DFT-LDA gives Au2AgSb in P4/mmm an average vF of 9.363 10⁵ m/s.
r2SCAN meta-GGA gives KGaGeO4 in I-4, No. 82 (remark: doubtful) a direction-averaged hole mass mh (harmonic mean) of 4.264 m_e.
DFT (PBEsol) gives Cs2PbF6 in Fm-3m, No. 225 an E_form of -2.42 eV per atom.
r2SCAN meta-GGA predicts that Li3GaN2 in Ia-3 (-1% biaxial strain in the (110) plane) has a lowest Γ-point phonon frequency excluding acoustic modes (imaginary reported as negative) of 153.5 cm-1, a mean high-frequency relative permittivity of 4.714 and an orientationally averaged refractive index in the long-wavelength limit of 2.171.
DFT-LDA predicts that Co2NiAl2 in R3m has a net magnetic moment μ of 0.36 μB/atom.
MACE-MPA-0 (machine-learned potential) predicts that La2AlSi2 in Immm, No. 71 has a bulk modulus B of 67 GPa.
DFT (PBEsol) gives LuCu5 in P6/mmm, No. 191 a volume of 14.0 Å³ per atom.
PBEsol+DMFT gives In3VO7 in R3m, No. 160 (-1% (0001) biaxial strain) a maximum dynamically screened moment of a d shell in the paramagnetic state of 0.000 μB and a largest instantaneous d-electron local moment of 1.472 μB.
rev-vdW-DF2 gives CS2 in Cmce (at 0.5 GPa) a volume of 23.6 Å³ per atom.
MACE-MPA-0 (machine-learned potential) predicts that Sc6RuSe2 in P-62m (remark: without LO-TO splitting) has a maximum zone-center phonon frequency (no LO-TO splitting) of 236 cm-1.
HSE06+D3(BJ) gives C20H20F6O4PS12 in P-1, No. 2 a density of states within about 0.4 eV of the Fermi energy of 0.059 states/eV per atom.
MACE-MPA-0 (machine-learned potential) predicts that SrZrSe3 in Pnma, No. 62 (+1% [001] uniaxial strain) has a volume of 26.7 Å³ per atom.